Formula & Space group & System & Functional & Remark & Result \\
\hline
ZnGa$_2$S$_2$Te$_2$ & P1 & - & LDA+U & - & hole eff. mass (directional harmonic avg.) 0.280 m_0 \\
CdInGaO$_4$ & Cm & neutral Cd vacancy defect, calculated in a cell of 28 atoms & r2SCAN meta-GGA & - & mean outward relaxation of the nearest neighbours around the defect 0.044 Å; largest host-atom relaxation distance 0.329 Å \\
tetragonal SrWO$_4$(101) surface & - & film thickness 14.8 Å & WC & doubtful: it includes the strain energy of another functional's geometry & surface formation energy 0.55 J/m2 \\
Mo$_2$S$_2$SeTe & C2/m & free-standing 2D crystal, thickness of 2 layers & TASK & - & EA 4.07 eV \\
SrNiCu$_2$Ga$_4$(10$\bar{1}$0) surface & R$\bar{3}$m & film thickness 5.9 Å & HSE06 hybrid DFT & - & N(E) within ~0.2 eV of E$_F$ 0.294 states/eV per atom \\
CrRu$_2$(100) surface & Pnma & film thickness 5.1 Å & rev-vdW-DF2 & doubtful: it includes the strain energy of another functional's geometry & surface formation energy 3.22 J/m2 \\
TaV$_2$Ni$_6$Zn$_3$ & Cmmm & - & HSE06 hybrid DFT & - & volume 12.1 Å³ per atom \\
Hg3Se2Te & Cc & Sb substituting for Te, 1 in 6 & r2SCAN meta-GGA & - & cell parameter a 7.689 Å; unit-cell edge length b 13.41 Å; lattice parameter c 7.729 Å; doped-site bond distance d$_{avg}$, averaged over the 4 nearest neighbours 2.717 Å; per-atom volume change ΔV/V$_0$ -0.286 % \\
CaMg$_6$Y$_2$(10$\bar{1}$0) surface & P6/mmm & film thickness 15.6 Å & r2SCAN meta-GGA & - & surface formation energy 0.95 J/m2 \\
Hf$_3$TiO$_8$ & Pm & Zr on the Hf site (site 3 of 3), 1 in every 12 substituted & SevenNet-l3i5 (machine-learned potential) & - & ΔE$_{sub}$ 0.54 eV \\
SrLaAu$_3$(001) surface & Cmcm & film thickness 9.1 Å & r2SCAN meta-GGA & - & workfunction 3.15 eV \\
LiCu$_2$TaSe$_4$ & P$\bar{4}$2m & - & HSE06 hybrid DFT & - & effective mass of electrons 0.95 m_0 \\
Rb2ZrBr6 & Fm-3m & - & DFT-LDA & doubtful: it includes the strain energy of another functional's geometry & formation enthalpy -1.90 eV/atom \\
Mg2Cd3STe4 & Cm & (010) surface, 4.5 Å film & GGA-PBEsol & - & EA 3.34 eV \\
CrRuIrGa(110) surface & F$\bar{4}$3m & film thickness 6.3 Å & GGA-PBEsol & not the ground state & net magnetization 0.45 Bohr magnetons per atom \\
Fe$_2$CoNi$_3$(11$\bar{2}$0) surface & P$\bar{3}$m1 & film thickness 6.2 Å & GGA-PBEsol & - & N(E) within ~0.2 eV of E$_F$ 1.097 states/eV per atom; spin polarization near E$_F$ -70.98 %; largest atomic spin magnetic moment 2.973 μ_B \\